## trigonal Sc2InN3 (P-3m1), pressurized to 4.5 GPa
GGA-PBE results
change in volume: -2.274 %